Simulation summary

* an O vacancy with added N near the interface of amorphous HfO2 on amorphous InGaZn4O7, 2.7 Å into the amorphous InGaZn4O7 from interface 1: HSE06 (remark: one site in one model; this method missed its lab check) isotropic 14N hyperfine parameter at the most spin-polarized atom in charge state 0 28.6 MHz
* defect complex of N_O and H near the interface of amorphous Al2O3 on amorphous InGaZnO4, within non-crystalline InGaZnO4, 2.7 Å from interface no. 2: HSE06 (remark: one site in one model; its depth differs with its charge; this method missed its lab check) isotropic 14N hyperfine parameter at the most spin-polarized atom in charge state +3 36.3 MHz
* O vacancy with 2 N in place of 2 O beside it near the interface of amorphous SiO2 on amorphous InGaZnO4, within non-crystalline InGaZnO4, 1.3 Å from interface no. 1: HSE06 (remark: one site in one model; the defect moves or rebonds away from this site; this method missed its lab check) isotropic 14N hyperfine parameter at the most spin-polarized atom in charge state +3 40.4 MHz